Simulation summary

When the Ni(i) defect in 4H-silicon carbide (4H polytype, charge +1, spin 1/2, about Cs symmetry, nucleus: C with 4 Si at 1.88 to 1.89 Å, 4.74 Å from the atom with the most spin, mean of 2 alike) is calculated with r2SCAN on HSE06 geometries (remark: in a test radical the isotropic part was over 25% off the all-electron value), the isotropic ¹³C hyperfine coupling constant is 5.77 MHz and the anisotropic ¹³C HFC A_aniso (A∥ = A_iso + 2A_aniso) is 3.20 MHz.